An In atom (bonded to 6 O; 3.62 Å from the defect) at interstitial H (charge -1; as H on metal; nearest metals In at 1.8 Å, In at 2.0 Å, Ga at 3.2 Å, In at 3.3 Å and Zn at 3.5 Å) in amorphous mixed oxide of indium, gallium and zinc in the atomic proportions 10:1:1 was studied in LAK on r²SCAN geometries (remark: such values missed their lab check, which had only other elements; a learned potential made the glass; usually not the lowest form at this charge), where its C_Q (e²qQ/h) of ¹¹⁵In equals 194 MHz. An In atom (bonded to 5 O; 3.85 Å from the defect) at an O vacancy (charge +2; the missing O was bonded to 3 In; nearest metals In at 2.5 Å, In at 2.5 Å, In at 2.5 Å, In at 3.3 Å and Zn at 3.4 Å) in amorphous In-Ga-Zn oxide (In:Ga:Zn = 2:1:2) was studied in r2SCAN (remark: such values missed their lab check, which had only other elements; a learned potential made the glass; includes a lasting rearrangement of the glass), where its C_Q (e²qQ/h) of ¹¹⁵In equals -283 MHz and its quadrupolar asymmetry equals 0.79. Within r2SCAN, an In atom (bonded to 6 O at 2.10 to 2.25 Å) in amorphous mixed oxide of indium, gallium and zinc in the atomic proportions 5:1:6 (defect-free, quenched sample 2) (remark: such values missed their lab check, which had only other elements; a learned potential made the glass) is found to have a C_Q (e²qQ/h) of ¹¹⁵In of 154 MHz and a quadrupolar asymmetry of 0.83. An In atom (bonded to 5 O; 3.92 Å from the defect) at an O vacancy holding one H (charge +1; as H on metal; the missing O was bonded to 2 In and 1 Zn; nearest metals Zn at 1.8 Å, In at 2.1 Å, In at 2.1 Å, Ga at 3.3 Å and Zn at 3.5 Å) in amorphous InGaZnO4 (cooled at 3 K/ps) was studied in LAK on r²SCAN geometries (remark: such values missed their lab check, which had only other elements; a learned potential made the glass), where its C_Q (e²qQ/h) of ¹¹⁵In equals 101 MHz. An In atom (bonded to 6 O at 2.10 to 2.45 Å) in amorphous mixed oxide of indium, gallium and zinc in the atomic proportions 3:2:1 (defect-free, quenched sample 2) was studied in r2SCAN (remark: such values missed their lab check, which had only other elements; a learned potential made the glass), where its C_Q (e²qQ/h) of ¹¹⁵In equals -245 MHz and its quadrupolar asymmetry equals 0.61. Within HSE06 on r²SCAN geometries, an In atom (bonded to 6 O at 2.08 to 2.50 Å) in a-InZnO (In:Zn = 1:1) (defect-free, quenched sample 2) (remark: such values missed their lab check, which had only other elements; a learned potential made the glass) is found to have a C_Q (e²qQ/h) of ¹¹⁵In of -264 MHz. Within LAK on r²SCAN geometries, an In atom (bonded to 5 O and 1 H; to 6 O without the defect; 2.30 Å from the defect) at an O vacancy holding one H (charge +1; as H on metal; the missing O was bonded to 2 In, 1 Ga and 1 Zn; nearest metals Ga at 2.0 Å, In at 2.3 Å, In at 2.5 Å, Zn at 2.5 Å and In at 3.4 Å) in amorphous mixed oxide of indium, gallium and zinc in the atomic proportions 5:1:3 (remark: such values missed their lab check, which had only other elements; a learned potential made the glass; the sign means little, as η is near 1) is found to have a C_Q (e²qQ/h) of ¹¹⁵In of -201 MHz. An In atom (with a share of the trapped electrons; neighbours O at 2.17, 2.18, 2.20 and 2.25 Å; nearest metal Ga at 2.64 Å; 2.79 Å from the defect) at interstitial H (charge -1; as a hydroxyl; nearest metals Ga at 2.7 Å, In at 2.7 Å, In at 2.8 Å, In at 2.9 Å and In at 3.1 Å) in amorphous mixed oxide of indium, gallium and zinc in the atomic proportions 2:2:1 was studied in LAK on r²SCAN geometries (remark: such values missed their lab check, which had only other elements; a learned potential made the glass; metals trap two of the electrons, and in HSE06 such forms are almost never as stable as charge +1), where its C_Q (e²qQ/h) of ¹¹⁵In equals -297 MHz and its quadrupolar asymmetry equals 0.82.